gaseous pyrazole
functional: ωB97M-V without VV10//ωB97X-D3(BJ)
net dipole moment: 2.29 D
average static electronic dipole polarizability: 7.21 Å^3

the gas-phase reaction GeMe3(dmp) → GeMe3 + dmp, dmp: 3-dimethylaminopropyl
functional: a collision-limit estimate on ωB97M(2)//PBE0-D3(BJ)
remark: not checked against measurements
log10(k∞,max/s⁻¹) at 200 °C: -16.2
log10(k∞,max/s⁻¹) at 300 °C: -9.7
log10(k∞,max/s⁻¹) at 400 °C: -5.2

the aqueous cleavage of the Si-Si bond of SiF-Si across the dimer of a nine-atom cage cut from Si(100) and capped with H (a cluster model of silicon) by water, 3 further explicit waters, in pure water, direct path with no adduct
functional: ωB97M-V/C-PCM//B3LYP-D4
remark: this method missed its lab check; the change with temperature is unreliable; a lower path may exist
log10 k (Eyring, per bond, k in s⁻¹, 80 °C, pure water): -3.3
log10 k (Eyring, per bond, k in s⁻¹, 160 °C, pure water): -1.9

diffusion of the Ti self-interstitial along the (101) twin boundary in C54 TiSi2, axes ordered a < b < c
functional: GGA-PBEsol
remark: not checked against measurements
segregation energy of the defect from the TiSi<sub>2</sub> lattice interior (negative = trapped at the boundary): 0.02 eV

clean iridium (111) surface, ordered monolayer of the thiol C4H10S (R-SH → RS* + ½ H2, R = butyl), Γ = 5.24 molecules nm⁻², 1/cell
functional: rev-vdW-DF2
remark: this kind of calculation missed its lab check; such tilts were far too large
tail-group tilt (from surface normal): 2 °

gas-phase reaction Rh(Me-amd)(cod) → Rh(Me-amd) + cod, Me-amd: N,N'-dimethylacetamidinato, cod: 1,5-cyclooctadiene
functional: a collision-limit estimate on CCSD(T)//PBE0-D3(BJ)
remark: not checked against measurements; a ground state's spin is unsure
log10(k∞,max/s⁻¹) at 200 °C: -22.6
log10(k∞,max/s⁻¹) at 300 °C: -15.0
log10(k∞,max/s⁻¹) at 400 °C: -9.7

amorphous SiO2 with 4.1 OH per nm², reaction [C11H19O2]* + HfCl4 → Cl* + [C11H19O2]HfCl3 at a full inhibitor layer of 2,2,6,6-tetramethyl-3,5-heptanedione (enol) (bound by Hthd + OH* → C11H19O2* + H2O; 1.4 per nm²), 1.45 nm² cell, gas at 10 Pa
functional: transition-state theory on optB88-vdW//r2SCAN+rVV10
remark: not checked against measurements; an unconfirmed saddle; one patch of a glass that a learned potential made; the reference layer relaxed to a lower form; the slab has a lower form; with estimated vibrations
log10(net TOF / s⁻¹) at 150 °C, without competing reactions: -15.8
log10(net TOF / s⁻¹) at 250 °C, without competing reactions: -13.0
log10(net TOF / s⁻¹) at 350 °C, without competing reactions: -11.1

zinc-blende GaP (F-43m), W on Ga's site, charge -1
functional: r²SCAN
diagonal element of the isotropic on-site force-constant matrix of W: 23.0 eV/Å²